Compound  Symmetry  Method  Density of electronic states g(E) within roughly 0.4 eV on either side of the Fermi level [states/eV per atom]
InAgO  Cmme  PW91  0.137